DFT results

Calculations on ordered WS1.5Se0.5 [Pmm2] with DFT-HSE06 yield a calculated widest DOS gap near the Fermi level EF of 1.401 eV and a calculated HOMO-LUMO energy gap ΔEHL of 1.401 eV.